First-principles data

[r2SCAN] ordered W0.75Mo0.25O3 in Cm, No. 8: formation energy per atom = -2.26 eV atom⁻¹
[r2SCAN] Sn4SeTe3 in P4/mmm: formation energy per atom = -0.28 eV atom⁻¹
[SevenNet-0 (machine-learned potential)] Zr3O in P6_322, No. 182: formation energy per atom = -1.38 eV atom⁻¹
[PBEsol] Cu4CdS5 in R3m, No. 160: formation energy per atom = -0.25 eV atom⁻¹